First-principles data

Sr2Pd6Sb (C2/m)
functional: r²SCAN
volume-normalized absorption cross section of a small nanosphere in water (400–700 nm): 22 μm²/μm³
volume-normalized absorption cross section of a small nanosphere in water (700–1350 nm): 6.6 μm²/μm³

Pt$_{3}$IrSc$_{2}$Si$_{4}$ (P$\bar{4}$m2)
functional: r²SCAN
volume-normalized absorption cross section of a small nanosphere in water (400–700 nm): 14 μm²/μm³
volume-normalized absorption cross section of a small nanosphere in water (700–1350 nm): 6.5 μm²/μm³

CaZrSe3 (P63/mmc)
functional: r²SCAN+rVV10
volume-normalized absorption cross section of a small nanosphere in water (400–700 nm): 11 μm²/μm³
volume-normalized absorption cross section of a small nanosphere in water (700–1350 nm): 4.5 μm²/μm³

Ni$_{2}$NdSb$_{2}$ (P4/nmm)
functional: r²SCAN
volume-normalized absorption cross section of a small nanosphere in water (400–700 nm): 17 μm²/μm³
volume-normalized absorption cross section of a small nanosphere in water (700–1350 nm): 6.5 μm²/μm³

Zr4GaGe (P4/mcc)
functional: r²SCAN
volume-normalized absorption cross section of a small nanosphere in water (400–700 nm): 16 μm²/μm³
volume-normalized absorption cross section of a small nanosphere in water (700–1350 nm): 6.1 μm²/μm³

Mg15In4Ga (P4/mmm)
functional: r²SCAN
volume-normalized absorption cross section of a small nanosphere in water (400–700 nm): 7.5 μm²/μm³
volume-normalized absorption cross section of a small nanosphere in water (700–1350 nm): 1.8 μm²/μm³

AgPd$_{3}$Ba$_{2}$Sb$_{4}$ (P$\bar{4}$m2)
functional: r²SCAN+rVV10
volume-normalized absorption cross section of a small nanosphere in water (400–700 nm): 24 μm²/μm³
volume-normalized absorption cross section of a small nanosphere in water (700–1350 nm): 8.4 μm²/μm³

Y2NiPt4Si3 (P-4m2)
functional: r²SCAN
volume-normalized absorption cross section of a small nanosphere in water (400–700 nm): 21 μm²/μm³
volume-normalized absorption cross section of a small nanosphere in water (700–1350 nm): 6.6 μm²/μm³

Bi$_{2}$SnIn$_{2}$ (C2/m)
functional: r²SCAN+rVV10
volume-normalized absorption cross section of a small nanosphere in water (400–700 nm): 9.7 μm²/μm³
volume-normalized absorption cross section of a small nanosphere in water (700–1350 nm): 2.0 μm²/μm³

CuRuMg$_{4}$La$_{2}$ (Amm2)
functional: r²SCAN
volume-normalized absorption cross section of a small nanosphere in water (400–700 nm): 21 μm²/μm³
volume-normalized absorption cross section of a small nanosphere in water (700–1350 nm): 5.6 μm²/μm³

IrNi$_{2}$Zr$_{5}$ (I4/mcm)
functional: r²SCAN
volume-normalized absorption cross section of a small nanosphere in water (400–700 nm): 13 μm²/μm³
volume-normalized absorption cross section of a small nanosphere in water (700–1350 nm): 4.1 μm²/μm³

Zn$_{4}$Au$_{8}$Ca (I4/mmm)
functional: r²SCAN
volume-normalized absorption cross section of a small nanosphere in water (400–700 nm): 21 μm²/μm³
volume-normalized absorption cross section of a small nanosphere in water (700–1350 nm): 2.5 μm²/μm³

ZnRhRuTi (P4mm)
functional: r²SCAN
volume-normalized absorption cross section of a small nanosphere in water (400–700 nm): 9.0 μm²/μm³
volume-normalized absorption cross section of a small nanosphere in water (700–1350 nm): 5.3 μm²/μm³

Ga$_{3}$Mg$_{5}$La (Cmcm)
functional: r²SCAN
volume-normalized absorption cross section of a small nanosphere in water (400–700 nm): 13 μm²/μm³
volume-normalized absorption cross section of a small nanosphere in water (700–1350 nm): 4.1 μm²/μm³

AlMo$_{2}$V$_{5}$ (I4/mmm)
functional: r²SCAN
volume-normalized absorption cross section of a small nanosphere in water (400–700 nm): 9.8 μm²/μm³
volume-normalized absorption cross section of a small nanosphere in water (700–1350 nm): 3.6 μm²/μm³

NiAuZn (Cm)
functional: r²SCAN
volume-normalized absorption cross section of a small nanosphere in water (400–700 nm): 16 μm²/μm³
volume-normalized absorption cross section of a small nanosphere in water (700–1350 nm): 4.7 μm²/μm³

Bi$_{4}$In$_{6}$Ba (P$\bar{6}$m2)
functional: r²SCAN+rVV10
volume-normalized absorption cross section of a small nanosphere in water (400–700 nm): 9.8 μm²/μm³
volume-normalized absorption cross section of a small nanosphere in water (700–1350 nm): 3.7 μm²/μm³

Co2Al (Cmmm)
functional: r²SCAN
volume-normalized absorption cross section of a small nanosphere in water (400–700 nm): 19 μm²/μm³
volume-normalized absorption cross section of a small nanosphere in water (700–1350 nm): 5.4 μm²/μm³

AlZn$_{2}$SrGe (I4mm)
functional: r²SCAN
volume-normalized absorption cross section of a small nanosphere in water (400–700 nm): 12 μm²/μm³
volume-normalized absorption cross section of a small nanosphere in water (700–1350 nm): 6.6 μm²/μm³

Ga$_{7}$Sr$_{2}$Ge (P$\bar{4}$m2)
functional: r²SCAN
volume-normalized absorption cross section of a small nanosphere in water (400–700 nm): 11 μm²/μm³
volume-normalized absorption cross section of a small nanosphere in water (700–1350 nm): 3.8 μm²/μm³

BaPt3Al5 (Cmcm)
functional: r²SCAN
volume-normalized absorption cross section of a small nanosphere in water (400–700 nm): 25 μm²/μm³
volume-normalized absorption cross section of a small nanosphere in water (700–1350 nm): 4.6 μm²/μm³

Al$_{2}$NiZr (Cmcm)
functional: r²SCAN
volume-normalized absorption cross section of a small nanosphere in water (400–700 nm): 15 μm²/μm³
volume-normalized absorption cross section of a small nanosphere in water (700–1350 nm): 4.3 μm²/μm³

Nb6C3N (R3)
functional: r²SCAN
volume-normalized absorption cross section of a small nanosphere in water (400–700 nm): 12 μm²/μm³
volume-normalized absorption cross section of a small nanosphere in water (700–1350 nm): 4.0 μm²/μm³

ZnNb$_{4}$ (C2/m)
functional: r²SCAN
volume-normalized absorption cross section of a small nanosphere in water (400–700 nm): 13 μm²/μm³
volume-normalized absorption cross section of a small nanosphere in water (700–1350 nm): 3.3 μm²/μm³